Computed values

optB88-vdW predicts that a bismuth substitutional on tin (site 2 of 2) in MgSn4Se5 (C2/m, no. 12) (on 1 of 12 sublattice sites) (remark: doubtful: it includes the strain energy of another functional's geometry) has an energy of substitution of 0.72 eV. r2SCAN+SOC gives a germanium substitutional on bismuth in LaYBi2 (R-3m, no. 166) (on 1 of 14 sublattice sites) (remark: doubtful: it includes the strain energy of another functional's geometry) an energy of substitution of 0.70 eV.